Calculated properties

SrCa2O3 in P-3m1, (10-12) surface, ending in SrCa2O3 over SrCa2O3, from the bulk band edges / hybrid DFT (HSE06) / electron affinity (EA) -0.23 eV
Cu2Al2Te3Se in C2, (20-1) surface, ending in Cu over Se, from the bulk band edges / r2SCAN+rVV10 / electron affinity (EA) 3.61 eV